{"formula": "MgHf2Zr", "sg": "P4mm", "xc": "DFT (PBEsol)", "resistivity at 300 K [μΩ cm]": 40}